Formula & Functional & Remark & log10 k$_{fwd}$ (s⁻¹) at 200 °C & log10 k$_{fwd}$ (s⁻¹) at 300 °C & log10 k$_{fwd}$ (s⁻¹) at 400 °C & log10 k$_{b}$ (s⁻¹ per site, unit coverages) at 300 °C \\
\hline
the reaction CH2C* → CH2* + C* on Rh(111) & harmonic transition-state theory on optB88-vdW//rev-vdW-DF2 & the same calculation in rev-vdW-DF2 missed its lab check on barriers & -3.6 & -0.7 & 1.4 & 3.4 \\
transfer of CH$_{3}$CH from adsorbed Ru(CH$_{3}$CH) to the Ru(10$\bar{1}$5) surface, leaving a Ru adatom & harmonic transition-state theory on RPBE//rev-vdW-DF2 & - & 4.7 & 6.1 & 7.1 & 6.9 \\
the reaction AlO* → Al* + O* on Mo(110) & harmonic transition-state theory on optB88-vdW//rev-vdW-DF2 & the same calculation in rev-vdW-DF2 missed its lab check on barriers; the saddle has no imaginary mode on a rigid slab & 10.6 & 11.0 & 11.2 & 8.8 \\
CH$_{2}$CHCCH$_{2}$(ads) → CH$_{2}$CCHCH(ads) + H(ads) on the Ir(111) surface & harmonic transition-state theory on r2SCAN+rVV10//rev-vdW-DF2 & the same calculation in rev-vdW-DF2 missed its lab check on barriers & 7.8 & 8.7 & 9.3 & 6.7 \\